Formula, Space group, System, Functional, Remark, Result
CuMn4O8, "R-3m, rhombohedral", on the lattice of LiMn4O8, PBEsol, doubtful, density of states within about 0.4 eV of the Fermi level 0.395 states/eV per atom; spin polarisation near the Fermi level -73.65 %
NbMo3S7Se, "Pm, monoclinic", +1.5% biaxial strain in the (001) plane, GFN1-xTB (tight binding), doubtful: it relaxed to a cell whose proportions differ from the given one's by over 8%, "density of states within about 0.4 eV of the Fermi level 0.429 states/eV per atom; energy relative to the unstrained cell 4.358 meV/atom; mean in-plane stress, positive in tension 2.389 GPa"
TiRhCu2Al8, "P422, tetragonal", -, PBEsol, -, density of states within about 0.4 eV of the Fermi level 0.480 states/eV per atom
VTaC2, "P-6, hexagonal", at 20 GPa, PBEsol, "doubtful: the average over energy may be far from the value at the Fermi level itself, and can even change the other way", density of states within about 0.4 eV of the Fermi level 0.433 states/eV per atom
V2TaMoP4, "P-6m2, hexagonal", -, revPBE, -, density of states within about 0.4 eV of the Fermi level 0.413 states/eV per atom
CaTi2S4, "Imma, orthorhombic", -, PBEsol, -, density of states within about 0.4 eV of the Fermi level 0.639 states/eV per atom; spin polarisation near the Fermi level 55.41 %; largest spin moment on one atom 0.777 μB; energy relative to the P2/m structure 224.9 meV/atom
Pd4Se3S5, R3, +1.6% biaxial strain in the (0001) plane, PW91, -, density of states within about 0.4 eV of the Fermi level 0.581 states/eV per atom
B13P2, R-3m, at 8 GPa, SCAN, -, density of states within about 0.4 eV of the Fermi level 0.185 states/eV per atom